Computed values

DFT (PBEsol) gives Y2Pt2Ag in Immm a bulk modulus of 119 GPa.

DFT (PBEsol) gives AlAg2BaS4 in I222, No. 23 a bulk modulus of 56 GPa.

HISS predicts that Ca2Ag3 in P-3m1 has a bulk modulus of 26 GPa.

PET-OMAD-S+D3(BJ) (machine-learned potential) gives Zn3Mg2SeTe4 in R3m, No. 160 a bulk modulus of 49 GPa.

DFT (PBEsol) predicts that In3Ag2Ir in P2/m, No. 10 has a bulk modulus of 106 GPa.

DFT (PBEsol) predicts that In4Cu3 in Cmmm, No. 65 has a bulk modulus of 80 GPa.

DFT (PBEsol) predicts that ScHfP2 in I41/amd has a bulk modulus of 130 GPa.

DFT (PBEsol) predicts that TaPt3Zn2 in P4/mmm has a bulk modulus of 216 GPa.

PET-OMat-S (machine-learned potential) predicts that SnZnAg2STe3 in Cm, No. 8 has a bulk modulus of 41 GPa.

MACE-MPA-0 (machine-learned potential) gives Ga7PAs6 in I-4m2, No. 119 a bulk modulus of 67 GPa.

DFT (PBEsol) gives Al2PtSrSi in I4mm, No. 107 a bulk modulus of 93 GPa.

SevenNet-0 (machine-learned potential) predicts that InIrHfMg in F-43m, No. 216 has a bulk modulus of 129 GPa.

PET-MAD-S 1.6 (machine-learned potential) gives K2CaMgP2 in P-4m2 a bulk modulus of 29 GPa.

DFT (PBEsol) gives Ru2MoW in P4/mmm, No. 123 a bulk modulus of 318 GPa.

EAM (force field) gives NiAu4Cu2 in I4/mmm a bulk modulus of 120 GPa.

DFT (PBEsol) gives MoVSi4C6 in P3m1, No. 156 a bulk modulus of 220 GPa.

DFT (PBEsol) predicts that HgCu2Cl2Br2 in C2, No. 5 has a bulk modulus of 17 GPa.

DFT (PBEsol) predicts that Li2RbPSe2S2 in Fmm2 has a bulk modulus of 27 GPa.

DFT-LDA predicts that MnGe2SeTe2 in P3m1, No. 156 (remark: not the ground state) has a bulk modulus of 60 GPa.

EAM (force field) gives Pt8CuCo in Cmmm, No. 65 a bulk modulus of 256 GPa.

PET-OMat-S (machine-learned potential) predicts that Nb3W4 in I4/mmm, No. 139 has a bulk modulus of 235 GPa.

PET-OMAD-S (machine-learned potential) predicts that CuPdSb2 in P-3m1, No. 164 has a bulk modulus of 96 GPa.

MACE-MPA-0 (machine-learned potential) predicts that Pd4Ta in I4/m, No. 87 has a bulk modulus of 191 GPa.

WC predicts that Ca2TeCl2 in P-3m1, No. 164 has a bulk modulus of 39 GPa.